Calculated properties

According to GAM, SnGeSi6 (Cm) has a theoretical band-gap energy of 0.55 eV. According to HSE, MgZnIn (P-62m) has a theoretical band-gap energy of 0.00 eV. According to vdW-DF-cx, Al4Ir6TaV (#139) (uniaxially strained by +2.4% along [001]) has a theoretical band-gap energy of 0.00 eV. At the HISS level, AlPdRhZn (#99) shows a theoretical band-gap energy of 0.00 eV.